Q: What does transition-state theory on HSE06-D3(BJ)//r2SCAN+rVV10 give for the etch step (*NH)(*O)Si(OH)2 + H2O(g) → (*NH)Si(OH)3 + *OH (H2O breaking the Si-O back bond, with a neighbouring group of the surface as the proton's relay; once the site has reacted with 1 H2O) on a-Si$_{2}$N$_{2}$O (1.7 NH$_{2}$ nm⁻², 3.4 OH nm⁻², 3.4 NH nm⁻²) (Si site with initial Si-O bond lengths of 1.62, 1.63 and 1.66 Å and Si-N of 1.71 Å, cleavage of the 1.66 Å bond, 1.18 nm² surface cell) (remark: r2SCAN+rVV10 missed its lab check on barriers; its edge-sharing tetrahedra may be unusually reactive; one patch of a glass that a learned potential made; one site of one small amorphous model; the surface is metastable, as it has a lower form)?
A: The log₁₀ of the barrier-crossing rate (s⁻¹ per free site) from the gas phase at 250 °C and 1 Torr is -11.7, the log₁₀ of the barrier-crossing rate (s⁻¹ per free site) from the gas phase at 600 °C and 1 Torr is -6.4, the base-10 logarithm of the first-order rate constant in s⁻¹ for reaction of the adsorbed reactant at 25 °C is -22.5, the base-10 logarithm of the first-order rate constant in s⁻¹ for reaction of the adsorbed reactant at 250 °C is -7.8 and the base-10 logarithm of the first-order rate constant in s⁻¹ for reaction of the adsorbed reactant at 600 °C is 0.1.

Task: estimate the PW6B95-D3(BJ) on a saddle from the learned potential OrbMol-v2 result for Zr(CH$_{3}$O)$_{3}$Cl + CH$_{3}$OH → Zr(CH$_{3}$O)$_{4}$ + HCl (gas-phase protonolysis) (remark: not checked against measurements; DFT didn't confirm this saddle).
Answer: singlet TS electronic energy with respect to the isolated reactants 22.1 kJ/mol